Calculated properties

Q: What does r2SCAN meta-GGA give for a dilute solid solution of calcium in ZrBe2 (No. 191) (remark: it replaces Zr; with a chemical potential of 0.0 eV for the replaced atom)?
A: The heat of solution from its element is 1.98 eV.

Task: estimate the r2SCAN meta-GGA result for a hexagonal close-packed Al(10-10) slab (top layer Al, then Al).
Answer: tensile surface stress averaged over directions 1.5 N/m

Q: What does r2SCAN+rVV10 give for Ag2SnTeS2 (No. 44)?
A: The formation energy is -0.23 eV/atom.

Q: What does HSE06 hybrid DFT give for an yttrium substitutional on hafnium complexed with a copper interstitial defect in monoclinic HfO2 (remark: shallow levels aren't counted)?
A: The highest stable charge is 2 e and the lowest stable charge is -2 e.

Task: estimate the r2SCAN with HSE06 band edges result for a sulfur-on-zinc antisite in Zn4Se3S (No. 215) (in the growth limit that most favours this defect).
Answer: formation energy with Fermi level in mid gap 2.39 eV

Q: What does HSE06 hybrid DFT give for an aluminum vacancy in CuAlSnSe4 (No. 82) (remark: further charges may be stable)?
A: The transition level above valence band (-2/-3) is 1.34 eV and the transition level below conduction band (-2/-3) is 0.25 eV.

Task: estimate the r2SCAN meta-GGA result for a Rh3Se8(11-20) slab (No. 148) (top layer RhSe2, then Se and, on the other side, top layer Se, then Se and Rh2Se2).
Answer: mean surface energy 0.73 J/m² and mean tensile surface stress averaged over directions 0.6 N/m

Q: What does r2SCAN+rVV10 give for a monoclinic MnSb2S4(10-2) slab (top layer Sb, then S, S, S and S, from the bulk band edges)?
A: The electron affinity is 3.39 eV.

Task: estimate the r2SCAN meta-GGA result for a (10-10) slab of murchisite (Cr5S6) (No. 163) (top layer Cr3S4, then Cr4S4).
Answer: tensile surface stress averaged over directions 0.2 N/m

Task: estimate the r2SCAN with HSE06 band edges result for a thallium vacancy in LiTlNd2Mo4O16 (No. 15) (remark: further charges may be stable).
Answer: unpaired electrons (charge 0) 1 and unpaired electrons (charge -1) 0.00

Task: estimate the r2SCAN meta-GGA result for a spinel MgIn2S4(100) slab (top layer a half-occupied layer of Mg, then In2S4, from the bulk band edges).
Answer: electron affinity 4.41 eV

Task: estimate the r2SCAN meta-GGA result for the (111) surface of Mg3P2 (Ia-3) (ending in 3 Mg over 3 Mg and 3 Mg).
Answer: computed gap at face 1.97 eV

Q: What does r2SCAN+rVV10 give for a hexagonal ZnTe(21-30) slab (No. 186) (top layer ZnTe, then ZnTe)?
A: The outer atoms move out from slab middle (Zn) is -0.62 Å and the outer atoms move out from slab middle (Te) is 0.16 Å.

Task: estimate the HSE06 hybrid DFT result for a germanium substitutional on indium complexed with a tungsten substitutional on indium in bixbyite In2O3.
Answer: transition level above valence band (+4/+2) 2.48 eV and transition level below conduction band (+4/+2) 0.12 eV

Task: estimate the HSE06 hybrid DFT result for the random-alloy phase of SrCr0.25W0.75O4 (No. 88).
Answer: computed band gap 4.25 eV

In the lab, SnSe2 (P-3m1) shows an electron affinity of 5.18 eV (n-type).
Task: estimate the r2SCAN+rVV10 result for a CdI2-type SnSe2(0001) slab (top layer Se, then Sn, from the bulk band edges).
Answer: electron affinity 5.37 eV

Q: What does r2SCAN meta-GGA give for a Ni3Pt4(0001) slab (No. 146) (top layer Ni3Pt4, then Ni3Pt4)?
A: The work function is 5.27 eV.

Q: What does r2SCAN+U give for the (010) surface of InWO4 (Cmmm) (ending in O over InWO2, from the bulk band edges)?
A: The ionization potential is 6.20 eV.

Task: estimate the HSE06 hybrid DFT result for a beryllium substitutional on gallium complexed with a gallium vacancy in CuAu-type InGaAs2 (long-range-ordered alloy) (remark: Be_Ga–v_Ga(0) can rearrange into a lower defect; the host may rearrange around Be_Ga–v_Ga(0); Be_Ga–v_Ga(-1) can rearrange into a lower defect; Be_Ga–v_Ga can rearrange into a lower defect).
Answer: transition level above valence band (0/-1) 0.19 eV and transition level below conduction band (0/-1) 0.43 eV

Task: estimate the r2SCAN+rVV10 with HSE06 band edges result for a strontium vacancy in SrCaTeSe (No. 160).
Answer: unpaired electrons (charge -1) 1 and unpaired electrons (charge -2) 0.00

Task: estimate the r2SCAN+rVV10 with HSE06 band edges result for a nitrogen substitutional on selenium in Zn3In2Se6 (No. 146) (3a site at (0, 0, 0.3)) (remark: further charges may be stable).
Answer: transition level above valence band (0/-1) 0.41 eV and transition level below conduction band (0/-1) 1.47 eV

Task: estimate the HSE06 hybrid DFT result for a silicon interstitial in Si.
Answer: metastable transition level above valence band (+2/+1) 0.69 eV, metastable transition level below conduction band (+2/+1) 0.45 eV, metastable transition level above valence band (+1/0) 0.62 eV and metastable transition level below conduction band (+1/0) 0.53 eV

Task: estimate the r2SCAN+rVV10 result for Ca4NS (No. 10).
Answer: exfoliation energy 86.1 meV/Å², exfoliation energy 361 meV/atom, exfoliation energy from a better stacking 89.1 meV/Å², layer states at Fermi level 0.78 per eV per atom and layer work function 3.70 eV

Q: What does r2SCAN with HSE06 band edges give for Cr on Ge's site in α-cristobalite GeO2 (P41212)?
A: The transition level above valence band (+2/+1) is 0.86 eV, the transition level below conduction band (+2/+1) is 4.59 eV, the transition level above valence band (+1/0) is 2.43 eV, the transition level below conduction band (+1/0) is 3.01 eV, the transition level above valence band (0/-1) is 5.05 eV and the transition level below conduction band (0/-1) is 0.40 eV.